DFT results

We ran PBEsol on HSE06 bands+SOC on LiScS2 in R-3m and found that its electron mobility at 300 K (mean over directions) is 71.51 cm²/(V s), its electron mobility at 300 K (in the basal plane) is 77.65 cm²/(V s), its electron mobility at 300 K (along c) is 59.22 cm²/(V s), its electron mobility at 300 K (along the stress) is 77.65 cm²/(V s), its electron mobility at 300 K (across the stress, on average) is 68.44 cm²/(V s) and its hole mobility at 300 K (mean over directions) is 36.60 cm²/(V s). When NiAs-type MgSe in P63/mmc is calculated with PBEsol on HSE06 bands+SOC, the electron mobility at 300 K (mean over directions) is 123.3 cm²/(V s), the electron mobility at 300 K (in the basal plane) is 113.5 cm²/(V s), the electron mobility at 300 K (along c) is 142.9 cm²/(V s), the hole mobility at 300 K (mean over directions) is 21.30 cm²/(V s), the hole mobility at 300 K (in the basal plane) is 26.58 cm²/(V s) and the hole mobility at 300 K (along c) is 10.72 cm²/(V s). When rhombohedral Al1 Ga1 O3 in R3m (-0.5% biaxial strain parallel to (0001)) is calculated with PBEsol on HSE06 bands+SOC, the electron mobility at 300 K (mean over directions) is 96.12 cm²/(V s), the electron mobility at 300 K (in the strained plane, on average) is 108.5 cm²/(V s) and the electron mobility at 300 K (normal to the strained plane) is 71.43 cm²/(V s). When cubic BAs in F4̄3m (uniaxially strained by +4.5% along [111]) is calculated with PBEsol on HSE06 bands+SOC, the electron mobility at 300 K (mean over directions) is 420.3 cm²/(V s), the electron mobility at 300 K (along the stress) is 593.8 cm²/(V s), the electron mobility at 300 K (across the stress, on average) is 333.5 cm²/(V s), the hole mobility at 300 K (mean over directions) is 4073 cm²/(V s), the hole mobility at 300 K (along the stress) is 1476 cm²/(V s) and the hole mobility at 300 K (across the stress, on average) is 5372 cm²/(V s).